First-principles data

| Formula | Space group | Functional | Remark | Result |
|---|---|---|---|---|
| SrPbSO6 | P312 | r2SCAN+rVV10 | doubtful | reciprocal of the direction-averaged inverse hole effective mass 4.410 m_0 |
| YPO2S | P3m1 | r²SCAN | - | reciprocal of the direction-averaged inverse hole effective mass 1.556 m_0 |
| Pb2HfSnO6 | R3 | LAK | - | reciprocal of the direction-averaged inverse hole effective mass 0.763 m_0 |
| InMnGaF6 | P312 | GGA-PBEsol | - | reciprocal of the direction-averaged inverse hole effective mass 3.608 m_0; modulus of rigidity (Hill average) 11.52 GPa; Young's modulus E in the Hill approximation 31.32 GPa; single-crystal elastic constant C11 75.24 GPa; single-crystal elastic constant C12 49.09 GPa; single-crystal elastic constant C13 24.00 GPa |